When Nd3Te4 (I-43d) is calculated with vdW-DF3-opt2, the E_f is -1.5 eV/atom.
When monazite-type strontium selenate is calculated with PBE0, the E_f is -1.8 eV/atom. As measured, SrSeO4 (P21/c) has a formation enthalpy of -1143 kJ/mol (298 K).
We ran rev-vdW-DF2 on beta-KBiSe₂ and found that its E_f is -0.8 eV/atom.
When trigonal dilithium hexafluorozirconate is calculated with optB86b-vdW, the E_f is -3.6 eV/atom.